DFT results

Na₃AlF₆ in Fm3̄m
functional: DD-r²SCANH
offset of the lowest direct gap above the band gap computed with DD-r²SCANH: 0.00 eV

Cs₃TiS₄ in Pmm2
functional: HSE06 hybrid DFT
calculated minimum direct energy gap: 2.06 eV

Gd₂GeMoO₈ in I4̄
functional: r2SCAN meta-GGA
calculated minimum direct energy gap: 2.96 eV

Cs₂TlGaF₆ in Fm3̄m
functional: r2SCAN meta-GGA
formation enthalpy: -2.84 eV atom⁻¹

Na₄HgP₂ in R3̄m
functional: HSE06 hybrid DFT
calculated minimum direct energy gap: 1.82 eV

RbVF₆ in R3̄m
functional: DFT (PBE)
formation enthalpy: -2.88 eV atom⁻¹

Sm₂Bi in I4/mmm
functional: r2SCAN meta-GGA
remark: 4f levels left out
calculated band gap: 0.00 eV

K₂NaIF₂ in P4/mmm, compare: mixture
functional: LDA against the same mixture
ΔE_LDA vs. competing-phase mixture: 17 meV per atom

NaMnCl₄ in P2₁/c
functional: r²SCAN+U
density: 2.55 g/cc
energy above the convex hull of competing phases: 17 meV per atom

ThRu₃C in Pm3̄m, without spin polarization
functional: r2SCAN meta-GGA
formation enthalpy: -0.30 eV atom⁻¹

CdAu2O2 in C2/c
functional: HSE06 hybrid DFT
calculated band gap: 0.51 eV

Gd5Ga3 in I4/mcm
functional: r2SCAN meta-GGA
magnetic moment: 0.00 μ_B/atom

NaBa₂Ag₃S₄ in P4̄m2
functional: r2SCAN meta-GGA
calculated minimum direct energy gap: 1.66 eV

Cu₂OsBr₆ in R3̄
functional: r²SCAN+rVV10
volume per atom: 24.5 Å³ per atom

TlCaF₅ in P4/nbm
functional: r2SCAN meta-GGA
magnetic moment: 0.00 μ_B/atom

NbIrSn in F4̄3m
functional: r2SCAN meta-GGA
calculated minimum direct energy gap: 1.36 eV

MgI2 in R-3m
functional: r²SCAN+rVV10
formation enthalpy: -1.22 eV atom⁻¹
experiment: MgI2 (P-3m1): formation enthalpy -364 kJ/mol (298 K)

LaIrTe in F-43m
functional: r2SCAN meta-GGA
formation enthalpy: -0.97 eV atom⁻¹

Tl₃Fe₅O₁₀ in R3
functional: r²SCAN+U
calculated band gap: 1.59 eV

zinc-blende AlAs in F4̄3m
functional: r2SCAN meta-GGA
density: 3.70 g/cc
energy above the convex hull of competing phases: -626 meV per atom
energy of cohesion: 3.86 eV atom⁻¹
experiment: density 3.7 g/cm³, cohesive energy 3.78 eV per atom

K₂MoF₆ in P3̄m1
functional: r²SCAN+U
density: 3.53 g/cc
energy above the convex hull of competing phases: -33 meV per atom

Y₇Pt₃ in P6₃mc
functional: DFT (PBE)
magnetic moment: 0.19 μ_B/atom

BaLu₂F₈ in C2/m
functional: r2SCAN meta-GGA
volume per atom: 13.5 Å³ per atom

Pt3BrCl5 in P1
functional: HSE06 hybrid DFT
calculated minimum direct energy gap: 2.56 eV